Relaxed structures from a DFT study of Mn on Al's site at the As core of the 30° Shockley partial in AlAs (F-43m)

They can include metastable forms and reference structures, such as a clean host or a free molecule. Learned potentials proposed many of the starting structures, and made any amorphous part.

The defect in the dipole's cell (Al287As288Mn, charge -3, net moment 5 μB), relaxed in r2SCAN:
576
Lattice="21.4726 -19.6914 0.9582 20.3661 19.6914 -0.876 0 0 16.0645" pbc="T T T"
As 12.522 9.426 -0.382
Al 14.855 10.231 -0.257
Al 28.781 10.268 -0.315
As 17.219 6.138 -0.212
As 24.194 6.138 -0.177
Al 19.541 6.951 -0.177
Al 26.505 6.961 -0.232
As 19.52 9.409 -0.188
As 26.478 9.415 -0.233
Al 21.842 10.231 -0.181
As 14.88 12.695 -0.228
Al 24.167 13.518 -0.174
Al 24.26 3.681 -0.123
As 21.848 12.686 -0.143
Al 17.213 13.509 -0.15
As 17.271 15.968 -0.057
As 24.202 15.966 -0.096
Al 19.606 16.804 -0.028
Al 12.974 -2.887 0.23
Al 26.908 -2.863 0.219
Al 10.732 -6.19 0.435
As 10.71 -3.762 0.406
As 31.692 -3.599 0.368
Al 31.673 -6.086 0.47
As 8.412 -6.987 0.592
Al 6.143 -2.836 0.737
Al 34.048 -2.822 0.828
As 6.162 -0.411 0.934
Al 3.942 0.416 0.987
As 41.239 -0.425 1.096
Al 38.957 0.408 1.146
As 34.209 -0.378 1.231
As 4.256 2.879 1.221
Al 6.648 3.657 1.29
As 6.662 6.139 1.391
Al 34.547 3.749 1.483
As 34.591 6.197 1.521
Al 9.009 6.923 1.542
As 32.238 3.021 1.636
Al 11.349 10.262 1.604
As 9.419 -0.543 1.701
As 11.431 2.812 1.66
As 13.709 6.133 1.701
Al 29.959 7.025 1.657
As 29.943 9.468 1.675
Al 13.74 3.661 1.776
Al 27.725 3.69 1.826
As 20.712 6.134 1.839
As 27.668 6.151 1.77
Al 16.034 6.948 1.784
Al 23.028 6.954 1.83
As 16.027 9.413 1.763
As 23.002 9.41 1.823
Al 18.355 10.229 1.819
Al 25.318 10.236 1.784
As 25.314 12.685 1.818
As 30.082 -0.43 1.915
As 18.459 2.862 1.881
As 25.423 2.862 1.89
Al 20.773 3.676 1.896
As 18.373 12.69 1.858
Al 20.7 13.515 1.876
Al 23.081 16.815 1.937
As 16.287 -0.412 2.048
As 23.259 -0.421 2.035
Al 11.606 0.353 2.008
Al 18.587 0.405 2.025
Al 25.562 0.405 2.001
As 20.751 15.972 1.965
As 18.752 -16.819 2.215
Al 21.073 -15.991 2.18
Al 21.142 -6.15 2.246
As 21.083 -3.693 2.174
Al 16.415 -2.867 2.182
Al 23.397 -2.876 2.178
As 21.147 -13.527 2.252
Al 16.533 -12.689 2.31
Al 23.476 -12.713 2.264
As 16.537 -10.235 2.332
As 23.496 -10.248 2.284
Al 18.85 -9.421 2.285
Al 25.826 -9.435 2.328
As 18.827 -6.964 2.262
As 25.816 -6.972 2.294
Al 14.172 -6.141 2.327
As 14.119 -3.69 2.262
As 28.1 -3.691 2.267
Al 30.422 -2.832 2.304
Al 32.212 0.669 2.303
Al 11.891 -9.41 2.45
Al 28.144 -6.151 2.363
Al 9.539 -2.843 2.398
As 30.5 -10.279 2.463
As 11.867 -6.961 2.462
As 32.842 -6.946 2.511
Al 7.259 -6.171 2.62
Al 35.186 -6.161 2.728
As 7.268 -3.742 2.688
As 35.24 -3.699 2.819
Al 37.596 -2.889 2.919
Al 7.502 0.361 2.866
As 2.814 -0.415 2.999
As 37.807 -0.435 3.134
Al 0.54 0.417 3.051
Al 35.511 0.367 3.226
As 7.803 2.816 3.32
As 35.664 2.849 3.448
Al 33.432 7.022 3.539
Al 10.173 3.577 3.601
As 10.18 6.076 3.584
As 12.516 9.415 3.636
Al 31.146 3.833 3.674
As 31.106 6.265 3.661
Al 12.506 6.93 3.686
Al 28.786 10.268 3.702
As 14.948 2.857 3.818
As 28.891 2.863 3.822
As 17.217 6.134 3.806
As 24.196 6.139 3.837
Al 19.539 6.95 3.841
Al 26.506 6.97 3.782
As 19.523 9.41 3.829
As 26.479 9.423 3.782
Al 14.849 10.23 3.76
Al 21.845 10.234 3.836
As 14.874 12.699 3.79
Al 24.179 13.523 3.844
As 21.948 2.858 3.913
Al 17.267 3.672 3.872
Al 24.254 3.681 3.89
As 21.857 12.691 3.874
Al 17.21 13.51 3.869
As 24.222 15.979 3.924
As 19.777 -0.418 4.036
As 26.696 -0.421 4.039
Al 15.074 0.4 4.035
Al 22.078 0.402 4.024
Al 28.997 0.385 3.959
As 17.267 15.971 3.968
Al 19.605 16.805 3.988
As 12.772 -0.419 4.087
As 22.223 -16.81 4.179
Al 17.602 -15.999 4.237
Al 24.57 -15.993 4.184
As 17.594 -3.69 4.192
As 24.581 -3.699 4.206
Al 19.899 -2.873 4.165
Al 26.901 -2.869 4.242
As 17.675 -13.533 4.301
As 24.633 -13.525 4.274
Al 19.992 -12.711 4.267
Al 26.974 -12.716 4.339
As 20.009 -10.249 4.288
Al 15.373 -9.413 4.344
Al 22.33 -9.432 4.288
As 15.346 -6.962 4.325
As 22.314 -6.971 4.261
Al 24.636 -6.157 4.287
Al 17.654 -6.145 4.265
Al 12.932 -2.865 4.265
As 13.061 -10.223 4.435
As 26.999 -10.243 4.351
Al 29.337 -9.432 4.449
As 29.348 -6.95 4.396
As 31.705 -3.591 4.38
Al 10.696 -6.104 4.474
Al 31.677 -6.082 4.485
As 10.632 -3.647 4.47
As 8.406 -6.982 4.614
Al 6.182 -2.873 4.736
Al 34.083 -2.854 4.832
As 6.358 -0.419 4.91
Al 32.277 0.67 4.89
Al 4.065 0.409 4.979
As 41.213 -0.423 5.123
Al 38.921 0.409 5.182
As 4.256 2.875 5.233
As 34.409 -0.446 5.267
Al 6.619 3.668 5.304
As 6.661 6.143 5.396
Al 34.568 3.753 5.473
As 34.598 6.199 5.517
Al 9.008 6.921 5.563
Al 11.347 10.258 5.621
As 11.403 2.793 5.678
As 32.279 3 5.653
As 13.698 6.119 5.721
Al 29.955 7.029 5.687
As 29.942 9.468 5.697
Al 13.725 3.644 5.794
Al 27.717 3.693 5.814
As 27.664 6.152 5.782
Al 16.026 6.94 5.799
Al 23.029 6.954 5.845
As 16.023 9.406 5.777
As 23.003 9.41 5.84
Al 18.352 10.225 5.834
Al 25.319 10.236 5.803
As 25.316 12.688 5.842
As 18.461 2.86 5.897
As 25.417 2.862 5.901
Al 20.775 3.675 5.912
As 20.713 6.134 5.855
As 18.375 12.686 5.871
Al 20.702 13.514 5.89
As 16.3 -0.418 6.04
As 23.241 -0.425 6.046
As 30.274 -0.364 5.96
Al 18.597 0.402 6.025
Al 25.533 0.404 6.024
As 20.758 15.972 5.977
Al 23.089 16.813 5.956
Al 11.588 0.346 6.125
As 18.746 -16.818 6.232
Al 21.072 -15.992 6.197
As 21.081 -3.696 6.183
Al 16.415 -2.872 6.19
Al 23.393 -2.879 6.191
As 21.145 -13.528 6.27
Al 16.538 -12.688 6.319
Al 23.474 -12.711 6.281
As 16.539 -10.235 6.338
As 23.498 -10.245 6.301
Al 18.851 -9.422 6.297
Al 25.828 -9.429 6.348
As 18.827 -6.967 6.271
As 25.823 -6.963 6.311
Al 21.141 -6.152 6.259
Al 14.175 -6.149 6.336
As 14.119 -3.7 6.264
As 28.124 -3.669 6.28
Al 30.451 -2.795 6.317
Al 28.154 -6.136 6.379
As 30.499 -10.283 6.481
Al 11.892 -9.416 6.451
As 11.869 -6.968 6.451
As 32.839 -6.949 6.528
Al 7.262 -6.169 6.647
Al 9.563 -2.849 6.593
As 7.273 -3.732 6.727
Al 35.181 -6.162 6.753
As 35.226 -3.699 6.858
Al 37.58 -2.882 6.941
As 2.877 -0.414 6.977
Al 0.584 0.412 7.037
Al 7.488 0.396 6.965
As 9.652 -0.531 7.236
As 37.752 -0.422 7.181
Al 35.459 0.434 7.307
As 7.771 2.852 7.332
As 35.661 2.893 7.473
Al 33.434 6.991 7.542
Al 10.155 3.565 7.623
As 10.174 6.067 7.605
Al 31.121 3.762 7.665
As 31.115 6.209 7.666
Al 12.5 6.923 7.705
As 12.513 9.408 7.653
Al 28.782 10.257 7.72
As 14.954 2.842 7.832
As 28.854 2.884 7.828
As 17.215 6.133 7.821
Al 26.505 6.958 7.799
As 19.519 9.408 7.845
As 26.476 9.411 7.799
Al 14.847 10.221 7.776
As 14.877 12.687 7.804
Al 29.025 0.435 7.911
As 21.955 2.857 7.929
Al 17.268 3.672 7.886
Al 24.261 3.68 7.907
As 24.194 6.136 7.853
Al 19.537 6.949 7.856
Al 21.841 10.231 7.852
As 21.849 12.688 7.892
Al 17.211 13.505 7.881
Al 24.171 13.518 7.865
As 19.791 -0.42 8.04
As 26.726 -0.413 8.026
Al 22.085 0.4 8.039
As 17.272 15.965 7.972
As 24.206 15.973 7.951
Al 19.608 16.802 7.998
As 12.902 -0.447 8.122
Al 15.171 0.386 8.066
As 22.228 -16.814 8.193
Al 24.571 -16 8.208
As 17.603 -3.698 8.197
As 24.585 -3.692 8.219
Al 19.906 -2.875 8.177
Al 26.907 -2.863 8.25
Al 17.609 -15.989 8.258
As 17.673 -13.525 8.318
As 24.634 -13.531 8.288
Al 19.992 -12.707 8.284
As 20.008 -10.245 8.304
Al 22.33 -9.429 8.305
As 15.352 -6.979 8.33
As 22.314 -6.968 8.276
Al 17.658 -6.153 8.275
Al 24.637 -6.153 8.303
Al 12.979 -2.896 8.296
Al 26.974 -12.726 8.358
As 13.065 -10.256 8.429
As 26.998 -10.252 8.368
Al 15.374 -9.429 8.354
As 29.343 -6.954 8.413
As 31.692 -3.599 8.4
Al 29.334 -9.436 8.466
Al 10.738 -6.213 8.512
Al 31.672 -6.087 8.503
As 10.715 -3.789 8.533
As 8.413 -6.999 8.632
Al 6.162 -2.877 8.766
Al 34.047 -2.822 8.86
As 6.28 -0.417 8.946
Al 4.005 0.408 9.032
As 41.247 -0.426 9.107
Al 38.962 0.41 9.168
As 34.205 -0.377 9.261
As 4.244 2.873 9.263
Al 6.61 3.663 9.345
As 6.657 6.138 9.422
Al 34.545 3.749 9.51
As 34.588 6.196 9.542
Al 9.005 6.916 9.584
Al 11.346 10.257 9.637
As 11.39 2.754 9.691
As 32.236 3.02 9.666
As 13.692 6.1 9.735
Al 29.957 7.01 9.688
As 29.944 9.448 9.707
Al 13.723 3.619 9.806
As 27.665 6.142 9.801
Al 16.021 6.931 9.815
As 16.018 9.399 9.795
Al 25.314 10.224 9.817
As 30.078 -0.431 9.948
As 18.471 2.861 9.908
As 25.422 2.859 9.921
Al 20.78 3.678 9.925
Al 27.724 3.684 9.857
As 20.714 6.135 9.869
Al 23.029 6.951 9.861
As 22.998 9.405 9.855
Al 18.347 10.221 9.851
As 18.365 12.682 9.89
As 25.305 12.67 9.858
Al 20.692 13.509 9.909
Al 18.655 0.407 10.044
Al 25.561 0.402 10.031
As 20.738 15.967 9.996
Al 23.064 16.809 9.979
As 16.388 -0.43 10.056
As 23.259 -0.422 10.061
Al 11.611 0.302 10.095
As 18.755 -16.817 10.246
Al 21.078 -15.992 10.215
As 21.084 -3.693 10.199
Al 16.452 -2.885 10.208
Al 23.397 -2.876 10.207
As 21.146 -13.528 10.284
Al 16.531 -12.691 10.339
Al 23.475 -12.715 10.299
As 23.494 -10.249 10.317
Al 18.848 -9.422 10.314
As 18.826 -6.966 10.289
As 25.813 -6.973 10.328
Al 21.141 -6.15 10.275
As 14.169 -3.733 10.28
As 28.097 -3.691 10.299
Al 30.42 -2.833 10.336
Al 32.209 0.669 10.335
As 16.535 -10.237 10.357
Al 25.824 -9.438 10.365
Al 14.2 -6.18 10.352
Al 28.141 -6.151 10.396
As 30.497 -10.286 10.498
Al 11.913 -9.488 10.463
As 11.918 -7.066 10.465
As 32.84 -6.95 10.543
Al 9.572 -3.042 10.597
Al 7.253 -6.207 10.66
As 7.247 -3.777 10.742
Al 35.184 -6.164 10.759
As 35.238 -3.701 10.849
Al 37.594 -2.889 10.947
As 2.812 -0.42 11.009
Al 7.348 0.369 11.045
Al 0.538 0.415 11.062
As 9.562 -0.648 11.188
As 37.805 -0.434 11.155
Al 35.509 0.371 11.253
As 7.778 2.815 11.36
As 35.661 2.854 11.479
Al 10.17 3.551 11.649
As 10.175 6.055 11.62
Al 33.437 6.998 11.573
Al 31.144 3.826 11.707
As 31.105 6.257 11.695
Al 12.5 6.921 11.718
As 12.512 9.406 11.667
Al 28.781 10.241 11.736
As 14.969 2.849 11.844
As 17.22 6.135 11.835
Al 26.504 6.958 11.815
As 26.473 9.408 11.815
Al 14.845 10.225 11.791
As 14.869 12.694 11.821
As 21.951 2.857 11.945
As 28.888 2.86 11.855
Al 17.281 3.676 11.897
Al 24.256 3.678 11.923
As 24.194 6.134 11.869
Al 19.541 6.949 11.871
As 19.518 9.406 11.86
Al 21.839 10.226 11.868
As 21.842 12.68 11.907
Al 17.204 13.507 11.9
Al 24.161 13.506 11.881
As 12.997 -0.465 12.04
Al 15.233 0.398 12.037
Al 28.992 0.382 11.993
As 17.257 15.968 11.998
As 24.185 15.953 11.962
Al 19.593 16.803 12.019
As 19.802 -0.418 12.076
As 26.69 -0.422 12.073
Al 22.095 0.401 12.06
As 22.222 -16.813 12.216
Al 24.571 -16 12.243
As 17.615 -3.697 12.228
As 24.577 -3.698 12.239
Al 19.915 -2.874 12.199
Al 17.6 -15.997 12.268
As 17.67 -13.531 12.334
As 24.632 -13.53 12.308
Al 19.989 -12.71 12.299
As 20.004 -10.246 12.321
Al 22.327 -9.431 12.321
As 22.309 -6.97 12.294
Al 17.665 -6.151 12.3
Al 24.633 -6.157 12.321
Al 13.01 -2.918 12.286
Al 26.897 -2.87 12.274
Al 26.975 -12.729 12.386
As 26.999 -10.253 12.385
Al 15.378 -9.428 12.378
As 15.361 -6.979 12.361
As 29.346 -6.951 12.428
As 31.705 -3.591 12.412
As 13.072 -10.256 12.471
Al 29.334 -9.434 12.483
Al 10.76 -6.319 12.494
Al 31.675 -6.083 12.517
As 10.789 -3.924 12.489
As 8.41 -7.015 12.649
Al 6.126 -2.874 12.767
Al 34.083 -2.853 12.863
Al 32.277 0.669 12.923
As 6.215 -0.456 13.012
Al 3.987 0.4 13.038
As 41.203 -0.423 13.136
Al 38.914 0.409 13.203
As 34.412 -0.444 13.297
As 4.259 2.864 13.282
Al 6.647 3.627 13.403
As 6.663 6.118 13.437
Al 34.568 3.753 13.511
As 34.596 6.199 13.564
Al 9.005 6.915 13.599
As 9.64 -0.634 13.72
As 11.44 2.792 13.713
As 32.278 2.999 13.688
As 13.71 6.13 13.748
Al 29.953 7.02 13.722
As 29.944 9.456 13.734
Al 11.346 10.259 13.651
Al 13.748 3.658 13.817
Al 27.716 3.689 13.848
As 27.662 6.147 13.816
Al 16.035 6.946 13.829
As 16.025 9.41 13.809
Al 25.32 10.234 13.834
As 18.469 2.862 13.928
As 25.415 2.86 13.936
Al 20.78 3.678 13.944
As 20.716 6.135 13.886
Al 23.031 6.954 13.878
As 23.003 9.409 13.872
Al 18.352 10.225 13.866
As 18.368 12.684 13.903
As 25.318 12.684 13.87
Al 20.693 13.51 13.924
As 30.273 -0.364 13.992
Al 11.815 0.342 14.006
As 20.737 15.966 14.01
Al 23.062 16.809 13.991
As 16.348 -0.419 14.09
As 23.238 -0.425 14.092
Al 18.632 0.407 14.071
Al 25.531 0.403 14.062
Al 21.066 -15.991 14.231
As 21.081 -3.694 14.225
Al 16.447 -2.875 14.228
Al 23.393 -2.878 14.228
As 18.741 -16.818 14.263
As 21.142 -13.527 14.301
Al 23.473 -12.71 14.315
As 23.496 -10.244 14.332
Al 18.849 -9.421 14.334
As 18.826 -6.965 14.314
As 25.822 -6.964 14.343
Al 21.14 -6.151 14.296
As 14.161 -3.717 14.306
As 28.123 -3.669 14.312
Al 30.451 -2.796 14.349
Al 16.537 -12.687 14.357
As 16.537 -10.234 14.382
Al 25.827 -9.431 14.38
Al 14.193 -6.168 14.373
Al 28.153 -6.136 14.411
Al 9.608 -2.99 14.423
As 30.498 -10.287 14.511
Al 11.91 -9.474 14.502
As 11.909 -7.047 14.51
As 32.838 -6.948 14.558
Al 7.262 -6.159 14.673
As 7.271 -3.72 14.745
Al 35.18 -6.162 14.785
As 35.225 -3.699 14.89
Al 37.579 -2.881 14.975
As 2.796 -0.421 15.018
Mn 7.647 0.297 15.071
Al 0.533 0.416 15.071
As 37.757 -0.422 15.212
Al 35.462 0.433 15.339
As 7.853 2.83 15.402
As 35.66 2.892 15.509
As 10.202 6.093 15.631
Al 33.434 6.997 15.595
Al 10.182 3.598 15.66
Al 31.122 3.763 15.7
As 31.115 6.211 15.704
Al 12.517 6.947 15.733
Al 29.027 0.435 15.945
As 14.959 2.859 15.862
As 28.855 2.885 15.863
Al 17.274 3.677 15.916
As 21.952 2.858 15.965
As 12.873 -0.435 16.108
As 19.779 -0.417 16.104
As 26.727 -0.412 16.062
Al 15.144 0.402 16.065
Al 22.077 0.402 16.087
As 22.219 -16.812 16.226
Al 24.568 -15.999 16.243
Al 19.904 -2.873 16.221
Al 17.606 -15.989 16.292
As 24.633 -13.529 16.319
Al 19.992 -12.707 16.317
As 20.009 -10.244 16.339
Al 22.33 -9.429 16.337
As 22.315 -6.967 16.31
Al 24.638 -6.152 16.335
Al 17.655 -6.147 16.32
As 17.6 -3.691 16.253
As 24.586 -3.692 16.254
As 17.674 -13.525 16.353
Al 26.978 -12.731 16.391
As 27 -10.254 16.398
Al 15.371 -9.421 16.399
As 15.348 -6.969 16.386
As 29.344 -6.954 16.443
As 13.064 -10.249 16.505
Al 29.335 -9.436 16.496
